DFT results

Ti4FeCd (P4/mmm) was studied in SevenNet-0 (machine-learned potential), where its highest Gamma-point phonon wavenumber of the calculated cell equals 255.9 cm^-1. BaSrGe4P4 (P2/m) was studied in rVV10 (remark: doubtful: differences from other cells or methods may come from unequal k-meshes, smearings or other settings), where its highest Gamma-point phonon wavenumber of the calculated cell equals 294.5 cm^-1. Within r²SCAN+D3(BJ), Ra$_2$ZrTiO$_6$ (No. 225) is found to have a highest Gamma-point phonon wavenumber of the calculated cell of 744.0 cm^-1. CdBiS$_2$Br (No. 12) was studied in DFT (PBEsol), where its highest Gamma-point phonon wavenumber of the calculated cell equals 303.0 cm^-1. Within DFT (PBEsol), In2AlBP4 (I-42m) is found to have a highest Gamma-point phonon wavenumber of the calculated cell of 606.9 cm^-1. AgAuCdSiS$_4$ (No. 82) was studied in HSE06 hybrid DFT, where its highest Gamma-point phonon wavenumber of the calculated cell equals 504.3 cm^-1. Within MACE-MPA-0 (machine-learned potential), Y$_2$CrN (No. 12) is found to have a highest Gamma-point phonon wavenumber of the calculated cell of 394.9 cm^-1. NbNi$_3$ (No. 69) was studied in MACE-MPA-0 (machine-learned potential), where its highest Gamma-point phonon wavenumber of the calculated cell equals 245.3 cm^-1. SrTiO$_3$ (No. 148) was studied in r²SCAN+D3(BJ)-ATM, where its highest Gamma-point phonon wavenumber of the calculated cell equals 706.3 cm^-1. Mg$_2$TeS (No. 8) was studied in HSE06 hybrid DFT, where its highest Gamma-point phonon wavenumber of the calculated cell equals 332.8 cm^-1 and its mixing energy relative to MgTe and MgS in the P63mc structure equals 55.29 meV atom⁻¹. Mg$_3$Hf$_3$Ir$_3$InGa$_2$ (No. 44) was studied in r2SCAN meta-GGA, where its highest Gamma-point phonon wavenumber of the calculated cell equals 328.6 cm^-1 and its mixing energy relative to MgHfIrIn and MgHfIrGa in the F$\bar{4}$3m structure equals 4.463 meV atom⁻¹. CsAlC$_2$S$_3$O$_3$ (No. 1) was studied in DFT (PBEsol), where its highest Gamma-point phonon wavenumber of the calculated cell equals 1423 cm^-1.